| Crystal | Symmetry | Case | observed | Theory | Result |
|---|---|---|---|---|---|
| trigonal ordered Ge<sub>0.125</sub>Si<sub>0.875</sub>C | P3m1, #156 | - | - | HSE06@PBE | theoretical smallest direct gap 4.296 eV |
| Li2TaAsO6 | R-3 | - | - | DFT-PBE | lattice parameter a 5.055 angstrom; lattice parameter c 13.37 angstrom; ρ 6.157 g/cc; mean NN distance 1.894 angstrom |
| CrFe3O6 | R3 | +1% biaxial strain in the (0001) plane | - | DFT-PBEsol | net magnetic moment μ 0.20 Bohr magnetons per atom |
| hexagonal WVS₂Se₂ | P6̄m2 | lattice fixed to that of WMoS₂Se₂ | - | PBE+D3(BJ) | N(E) within ~0.2 eV of E<sub>F</sub> 0.227 states/eV per atom; spin polarization around the Fermi energy -5.88 %; max. atomic spin moment m<sub>s</sub> 0.809 Bohr magnetons |
| trigonal MoSSe | P3m1, #156 | - | - | HSE06@PBE | theoretical smallest direct gap 1.383 eV |
| hexagonal SnMoS<sub>4</sub> | P-6m2, #187 | - | - | rVV10 | ρ 4.578 g/cc; mean NN distance 2.540 angstrom; lattice parameter a 3.436 angstrom; lattice parameter c 12.16 angstrom; average of the 3 shortest interatomic distances from the S site 2.540 angstrom |
| L12 MnNi<sub>3</sub> | Pm-3m, #221 | - | ordered moment 3.2 μB (for Mn, ordered alloy) | DFT-PBE | N(E) within ~0.2 eV of E<sub>F</sub> 1.013 states/eV per atom; average band velocity magnitude at E<sub>F</sub> 2.634 10⁵ m/s; spin polarization around the Fermi energy 2.47 %; max. atomic spin moment m<sub>s</sub> 3.259 Bohr magnetons |
| tetragonal ordered Sr<sub>0.5</sub>Ba<sub>0.5</sub>ZrO<sub>3</sub> | P4/mmm, #123 | - | - | DFT-r2SCAN | volume 14.6 Å³ per atom |
| monoclinic Pd<sub>3</sub>NiGe<sub>2</sub>Si<sub>2</sub> | Pm, #6 | +0.75% axial strain in the [100] direction | - | MACE-MPA-0 (machine-learned potential) | ΔE vs. the undeformed cell 0.329 meV per atom; uniaxial normal stress (compression negative) 0.951 GPa |
| GaAlN2 | Pm | - | - | PET-OMat-S+D3(BJ) (machine-learned potential) | volume 8.8 Å³ per atom |
| CoAgAl2 | P4/mmm | -3% biaxial strain in the (001) plane | - | DFT-PBEsol | lowest optical phonon frequency at Γ (imaginary shown as negative) 83.93 cm-1 |
| rhombohedral LaBiFe<sub>2</sub>O<sub>6</sub> | R3, #146 | -2% (0001) biaxial strain | - | DFT (LDA) | net magnetic moment μ 0.00 Bohr magnetons per atom |